DFT results

beta-Si3N4 (space group P63/m), P on N's site, charge +1, spin 1/2, on the N site with 3 Si at a mean 1.73 Å, about C3h symmetry, nucleus: Si with 3 N at 1.70 to 1.71 Å and 1 P at 2.12 Å, 2.12 Å from the atom with the most spin, mean of 3 alike; r2SCAN on HSE06 geometries (remark: this charge is never the stable one; the isotropic part lacks core polarization); isotropic ²⁹Si hyperfine coupling a: 20.2 MHz; axial ²⁹Si hyperfine coupling b (A∥ = a + 2b): 1.12 MHz
Si, Fe in an interstitial position complexed with a substitutional B atom, charge 0, spin 3/2, about C3v symmetry, nucleus: Si with 4 Si at 2.35 to 2.36 Å, 4.54 Å from the atom with the most spin, mean of 3 alike; r2SCAN on HSE06 geometries (remark: the isotropic part lacks core polarization); isotropic ²⁹Si hyperfine coupling a: -2.94 MHz; axial ²⁹Si hyperfine coupling b (A∥ = a + 2b): -0.34 MHz
zinc-blende SiGe, vacant Si site, an ordered alloy, charge -2, spin 1, about C3v symmetry, nucleus: Si with 4 Ge at 2.40 to 2.44 Å, 2.44 Å from the atom with the most spin, mean of 6 alike; HSE06 (remark: the ground state is unsure; the isotropic part lacks core polarization); isotropic ²⁹Si hyperfine coupling a: -15.4 MHz; axial ²⁹Si hyperfine coupling b (A∥ = a + 2b): -3.09 MHz
4H-SiC, vacant Si site complexed with a substitutional O impurity at the C site, 4H polytype, charge -1, spin 1/2, on the hexagonal site of C and the quasi-cubic site of Si, about C1 symmetry, nucleus: Si with 4 C at 1.83 to 1.90 Å, 1.83 Å from the atom with the most spin; r2SCAN on HSE06 geometries (remark: the isotropic part lacks core polarization); isotropic ²⁹Si hyperfine coupling a: 30.1 MHz; axial ²⁹Si hyperfine coupling b (A∥ = a + 2b): 0.85 MHz
α-quartz SiO2 (space group P3221), Y on Si's site, charge 0, spin 1/2, about C1 symmetry, nucleus: Si with 4 O at 1.60 to 1.61 Å, 3.53 Å from the atom with the most spin; HSE06 (remark: the isotropic part lacks core polarization); isotropic ²⁹Si hyperfine coupling a: 1.70 MHz; axial ²⁹Si hyperfine coupling b (A∥ = a + 2b): -0.42 MHz
Si2N2O (space group Cmc21), N on O's site next to interstitial H, charge -1, spin 1/2, about Cs symmetry, nucleus: Si with 4 N at 1.70 to 1.82 Å, with the most spin, mean of 2 alike; HSE06 (remark: this charge is never the stable one; the isotropic part lacks core polarization); isotropic ²⁹Si hyperfine coupling a: -86.5 MHz; axial ²⁹Si hyperfine coupling b (A∥ = a + 2b): -18.5 MHz